[HSE06] CrTi6O12 (P-1): computed lowest direct bandgap = 1.33 eV